DFT results

Formula & System & Functional & Remark & out-of-plane polar cation–anion displacement δ_z in cation plane 1 [Å] & out-of-plane polar cation–anion displacement δ_z in cation plane 2 [Å] & out-of-plane polar cation–anion displacement δ_z in cation plane 3 [Å] & out-of-plane polar cation–anion displacement δ_z in cation plane 4 [Å] & out-of-plane polar cation–anion displacement δ_z in cation plane 5 [Å] & out-of-plane polar cation–anion displacement δ_z in cation plane 6 [Å] \\
\hline
slab of Pca2_1 Hf0.5Zr0.5O2(111) in contact on both sides with the (111) surface of short-circuited platinum electrodes & 6 cation planes thick, ordered alloy, fcc Pt strained to fit the film, abrupt single-domain model, polarization counted from cubic fluorite, with Ta in place of all the outermost cations and 1/2 O added for each outermost cation at its top interface, polarized toward the top interface, planes counted from the interface that the polarization points away from & r2SCAN+rVV10 & not checked against measurements; an electrode reconstructed & 0.10 & 0.15 & 0.14 & 0.14 & 0.13 & 0.37 \\
slab of Pca2_1 Hf0.5Zr0.5O2(111) in contact on both sides with the (111) surface of short-circuited iridium electrodes & 6 cation planes thick, ordered alloy, fcc Ir strained to fit the film, abrupt single-domain model, polarization counted from cubic fluorite, polarized from bottom to top, with one O vacancy just under cation plane 2 from the bottom (by its place in the cubic fluorite), on a site that is fourfold in the bulk, one per 45 Å², neutral cell, planes counted from the interface that the polarization points away from & r2SCAN+rVV10 & not checked against measurements & -0.25 & 0.04 & 0.11 & 0.15 & 0.15 & 0.21 \\